| Compound | Symmetry | Case | Functional | Remark | top zone-centre optical mode [cm-1] |
|---|---|---|---|---|---|
| manganese aluminum boride MAB phase | - | - | DFT-PBEsol | without LO-TO splitting | 924 |
| iron rhodium fluoride (FeRhF$_6$) | R-3, no. 148 | - | DFT-PBEsol | without LO-TO splitting | 557 |
| Pb$_5$Si$_2$C | P3m1, no. 156 | - | DFT-PBEsol | without LO-TO splitting | 855 |
| Y$_3$LaSb$_2$Se$_2$ | Pm, no. 6 | under biaxial strain of -1.5% in the (100) plane, other dimensions fixed | PET-OMAD-S (machine-learned potential) | without LO-TO splitting | 200 |
| SrZn2N2 | P-3m1 | - | PET-OMAD-S (machine-learned potential) | without LO-TO splitting | 462 |
| Cu3Au-type Ni$_3$Mn | - | -1% uniaxial strain parallel to [001] | MEAM (force field) | without LO-TO splitting | 323 |
| Fe2P-type Pd$_2$Ge | - | (0001) biaxial strain, ε = +1% | SevenNet-l3i5 (machine-learned potential) | without LO-TO splitting | 206 |
| CuRbCs$_4$O$_2$Te | P4/mmm, no. 123 | +3.38% shear, axes [110] and [001] | hybrid DFT (HSE06) | without LO-TO splitting | 603 |
| ScRh2NiB | P4/mmm | +1.5% biaxial strain in the (110) plane | hybrid DFT (HSE06) | without LO-TO splitting | 554 |
| Ga$_2$HgSe$_2$Te$_2$ | C2, no. 5 | - | DFT-PBEsol | without LO-TO splitting | 234 |
| Si$_3$C$_2$ | Cm, no. 8 | (001) biaxial strain, ε = +0.8% | PET-OMAD-S (machine-learned potential) | without LO-TO splitting | 980 |
| manganese iron zinc nitride (MnFe$_2$ZnN) | P4/mmm, no. 123 | (110) biaxial strain, ε = -1% | DFT-PBEsol | without LO-TO splitting | 634 |